Formula  Symmetry  Case  Method  Remark  Result
ordered GeTe0.8Se0.2(1110) surface  I4/mmm, No. 139  Ge5Te4Se termination above Ge5Te4Se  r²SCAN+rVV10  -  work function Φ 4.55 eV
rhombohedral yttrium oxide fluoride  -  substitutional sulfur on the fluorine site, in the growth environment that most promotes this defect  r²SCAN with HSE06 band edges  further charges may be stable  formation energy with the Fermi level at midgap 2.52 eV
antifluorite dipotassium telluride  -  substitutional fluorine on the tellurium site  r²SCAN+rVV10 with HSE06 band edges  -  unpaired-spin count for q = +1 0.00; unpaired-spin count for q = 0 1
Ti2FeSi2  C2/m, No. 12  -  DFT (r2SCAN)  -  V/N 13.9 Å^3/atom
barium disulfide  C2/c, No. 15  substitutional arsenic on the sulfur site  r²SCAN+rVV10 with HSE06 band edges  -  spectral width of the emission at T = 300 K (h⁺ capture, initial q = -1) 0.39 eV
zincblende zinc telluride  -  diffusion of the Al_{Zn}-V_{Zn} complex, -1 charge state  DFT (r2SCAN)  this method missed its lab check  three-dimensional diffusion barrier 1.51 eV
TiSi2O6  C2/c  interstitial H  DD-RSH-CAM  -  (0/+1) thermodynamic transition level above the valence band edge 4.51 eV; donor ionization energy (0/+1) 2.94 eV
B0.967Ga0.033P  P63mc  random alloy  hybrid DFT (HSE06)  -  computed energy gap including spin-orbit interaction 1.71 eV; smallest direct gap among the calculated k-points 4.19 eV; computed bowing parameter b of the energy gap 0.90 eV